Within RPBE, the B interstitial at a (113) twin boundary in C54-phase TiSi2 (solute loading 1.4 atoms nm⁻², a the shortest axis, c the longest) (remark: not checked against measurements) is found to have a segregation energy from the same sort of site in bulk TiSi2 (negative if bound) (most stable site) of -0.72 eV.